Simulation summary

| crystal | symmetry | case | method | remark | isotropic ⁹¹Zr HFCC [MHz] |
|---|---|---|---|---|---|
| monoclinic ZrO2 | P21/c | interstitial O, charge -1, spin 1/2, about C1 symmetry, nucleus: Zr with 7 O at 2.06 to 2.29 Å, 3.19 Å from the atom with the most spin | r²SCAN on HSE06 geometries | this charge is never the stable one; the isotropic part is numerically unsure by about 3 MHz; the isotropic part lacks core polarization; in a test radical the isotropic part was over 25% off the all-electron value | 6.25 |